formula & case & theory & remark & activation energy from the start of the reaction path [eV] & reverse barrier from the adsorbed products [eV] & overall activation energy, largest rise from any state to a later one, with desorption included [eV] \\
\hline
hydroxylated (101) surface of α-cristobalite SiO2, 4.9 OH nm⁻², all single silanols & reaction O-V(NMe2)3* → O-V(NMe2)(NMeCH2)* + HNMe2 (hydrogen transfer between ligands; following O-H* + V(NMe2)4 → O-V(NMe2)3* + HNMe2; the grafted V is bonded to one O of the surface), 1.63 nm² supercell & ωB97M-V//r²SCAN+rVV10 & not checked against measurements; the reference surface isn't in its lowest form & 1.80 & 1.28 & 1.80 \\